{"compound": "orthorhombic-I HfO2", "space_group": "Pbca", "method": "DFT-r2SCAN", "electron effective mass along [010] [m0]": 1.0, "conduction-band effective mass along a [m0]": 1.1, "m_e* along c [m0]": 3.2}
{"compound": "TbRhSn", "space_group": "P-62m", "method": "DFT-r2SCAN", "elastic modulus c11 [GPa]": 176, "elastic modulus c12 [GPa]": 81.8, "elastic modulus c13 [GPa]": 102, "elastic modulus c33 [GPa]": 132, "elastic modulus c44 [GPa]": 53.2}
{"compound": "Rb2SeBr6", "space_group": "Fm-3m, No. 225", "method": "r2SCAN+rVV10", "average atomic basin volume of rubidium from Bader analysis [Å³]": 28.4, "average atomic basin volume of selenium from Bader analysis [Å³]": 15.6, "average atomic basin volume of bromine from Bader analysis [Å³]": 35.7}
{"compound": "ZrTaNi6", "space_group": "P-6m2", "method": "DFT-r2SCAN", "incompressibility [GPa]": 217}